Simulation summary

| crystal | method | total energy change from the initial state [eV] |
|---|---|---|
| Si: the Si(001) surface with 1 B, 2 Cl and 2 H added, structure 5aa775 | PBEsol | -0.06 |